Calculations on the etch step (*O)Si(OH)3 + H2O(g) → *OH + Si(OH)4(g) (H2O breaking the last Si-O back bond; once the site has reacted with 2 H2O) on amorphous SiO2 with 1.4 free OH per nm² (at the Si that starts bonded to O at 1.62, O at 1.63, O at 1.63 and O at 1.64 Å, whose 1.64 Å bond breaks, 1.45 nm² cell) with r2SCAN+rVV10 (remark: one patch of a glass that a learned potential made; one site of one small amorphous model; the surface is metastable, as it has a lower form) yield a length of the newly formed O–H bond in the product of 0.96 Å.